Computed values

With B2GP-PLYP-D3(BJ)//ωB97X-D3(BJ), we obtain for the gas-phase dissociative ionization e⁻ + AlCl(OMe) → AlCl + OCH3⁺ (rearranged) + 2 e⁻ (remark: not checked against measurements) a 0 K thermochemical limit for the reaction of 10.05 eV.
Calculations on the process e⁻ + Sn(NH₂)₃ → Sn(NH₂)₂ + NH₂⁻ (dissociative attachment, gas phase) with ωB97M-V//ωB97X-D3(BJ) (remark: not checked against measurements) yield a 0 K thermochemical limit for the reaction of 0.55 eV.
Calculations on the gas-phase ion-pair formation e⁻ + Mn(allyl)2 → Mn(allyl)⁺ + allyl⁻ + e⁻ with B2GP-PLYP-D3(BJ)//ωB97X-D3(BJ) (remark: not checked against measurements; a ground state's spin is unsure; spin-contaminated) yield a 0 K thermochemical limit for the reaction of 8.44 eV.
Calculations on the gas-phase dissociative ionization e⁻ + MgCl(OiPr) → Mg(OiPr)⁺ (rearranged) + Cl + 2 e⁻ with CCSD(T)//ωB97X-D3(BJ) (remark: not checked against measurements) yield a 0 K thermochemical limit for the reaction of 11.91 eV.
Calculations on the gas-phase dissociative electron attachment e⁻ + GeH2(SMe2) → GeH(SMe2) + H⁻ with r2SCAN-D4//ωB97X-D3(BJ) (remark: not checked against measurements) yield a 0 K thermochemical limit for the reaction of 2.20 eV.
Calculations on dissociative electron capture by gaseous RhOCl to give RhO + Cl⁻ with CCSD(T)//ωB97X-D3(BJ) (remark: not checked against measurements; some of this molecule's thresholds have a large triples correction) yield a 0 K thermochemical limit for the reaction of -0.21 eV.
With PBE0-D3(BJ)//ωB97X-D3(BJ), we obtain for the gas-phase ion-pair formation e⁻ + WOCl4(OH2) → WOCl4⁻ + H2O⁺ + e⁻ (remark: not checked against measurements) a 0 K thermochemical limit for the reaction of 9.41 eV.
Calculations on the gas-phase ion-pair formation e⁻ + Hf(EtCp) → Hf⁺ + EtCp⁻ + e⁻ with PBE0-D3(BJ)//ωB97X-D3(BJ) (remark: not checked against measurements; an atom's spin-orbit lowering may be too small) yield a 0 K thermochemical limit for the reaction of 9.19 eV.
With PBE0-D3(BJ)//ωB97X-D3(BJ), we obtain for dissociative electron ionisation of an isolated AsI molecule into As⁺, neutral I and 2 outgoing electrons (remark: not checked against measurements; an atom's spin-orbit lowering may be too small) a 0 K thermochemical limit for the reaction of 12.04 eV.
Calculations on the gas-phase dissociative ionization e⁻ + ZnMe(NMe2) → Zn(NMe2)⁺ + CH3 + 2 e⁻ with r2SCAN-D4//ωB97X-D3(BJ) (remark: not checked against measurements) yield a 0 K thermochemical limit for the reaction of 10.17 eV.
Calculations on the gas-phase dissociative electron attachment e⁻ + In(EtCp)Me2 → InMe2 + EtCp⁻ with B2GP-PLYP-D3(BJ)//ωB97X-D3(BJ) (remark: not checked against measurements) yield a 0 K thermochemical limit for the reaction of 0.94 eV.
Calculations on the gas-phase dissociative ionization e⁻ + GaCl3(NHMe2) → GaCl2(NHMe2)⁺ + Cl + 2 e⁻ with PBE0-D3(BJ)//ωB97X-D3(BJ) (remark: not checked against measurements) yield a 0 K thermochemical limit for the reaction of 10.87 eV.
Calculations on the gas-phase dissociative electron attachment e⁻ + InMe(SiH3) → InMe + SiH3⁻ with CCSD(T)//ωB97X-D3(BJ) (remark: not checked against measurements) yield a 0 K thermochemical limit for the reaction of -0.36 eV.
With B2GP-PLYP-D3(BJ)//ωB97X-D3(BJ), we obtain for the gas-phase dissociative ionization e⁻ + GeF4(py) → GeF3(py) + F⁺ + 2 e⁻ (py: pyridine) (remark: not checked against measurements) a 0 K thermochemical limit for the reaction of 22.78 eV.
With r2SCAN-D4//ωB97X-D3(BJ), we obtain for the gas-phase dissociative ionization e⁻ + MgO → Mg⁺ + O + 2 e⁻ (remark: not checked against measurements) a 0 K thermochemical limit for the reaction of 9.99 eV.
Calculations on electron-impact production of H⁺ from gaseous IrH with neutral Ir and 2 free electrons in the final state with r2SCAN-D4//ωB97X-D3(BJ) (remark: not checked against measurements; includes a large, rough spin-orbit shift) yield a 0 K thermochemical limit for the reaction of 16.73 eV.
With PBE0-D3(BJ)//ωB97X-D3(BJ), we obtain for ion-pair production in the gas phase (e + CH₂FCH₂F → CH₂FCHF⁺ + H⁻ + e) (parent molecule: 1,2-difluoroethane) (remark: not checked against measurements) a 0 K thermochemical limit for the reaction of 11.96 eV.
With PBE0-D3(BJ)//ωB97X-D3(BJ), we obtain for the gas-phase dissociative ionization e⁻ + VH → V⁺ + H + 2 e⁻ (remark: not checked against measurements) a 0 K thermochemical limit for the reaction of 9.20 eV.
With CCSD(T)//ωB97X-D3(BJ), we obtain for the dissociative attachment of a free electron to CFClBrI (gas phase, products CClBrI⁻ and F) (remark: not checked against measurements) a 0 K thermochemical limit for the reaction of 2.03 eV.
With r2SCAN-D4//ωB97X-D3(BJ), we obtain for the formation of the SiH₃⁺/Sb(SiH₃)₂⁻ ion pair in electron collisions with free Sb(SiH₃)₃ molecules (remark: not checked against measurements) a 0 K thermochemical limit for the reaction of 8.69 eV.
With PBE0-D3(BJ)//ωB97X-D3(BJ), we obtain for the gas-phase dissociative ionization e⁻ + SnCl3(OPh) → SnCl2(OPh) + Cl⁺ + 2 e⁻ (remark: not checked against measurements) a 0 K thermochemical limit for the reaction of 16.24 eV.
Calculations on the gas-phase dissociative electron attachment e⁻ + PbI2 → PbI + I⁻ with ωB97M-V//ωB97X-D3(BJ) (remark: not checked against measurements) yield a 0 K thermochemical limit for the reaction of -0.75 eV.
With r2SCAN-D4//ωB97X-D3(BJ), we obtain for the gas-phase dissociative electron attachment e⁻ + MoO2Cl2(OMe2) → MoO2Cl2⁻ + Me2O (remark: not checked against measurements) a 0 K thermochemical limit for the reaction of -1.97 eV.
Calculations on the gas-phase dissociative electron attachment e⁻ + AlCl(NMe2)2 → Al(NMe2)2⁻ + Cl with PBE0-D3(BJ)//ωB97X-D3(BJ) (remark: not checked against measurements) yield a 0 K thermochemical limit for the reaction of 4.02 eV.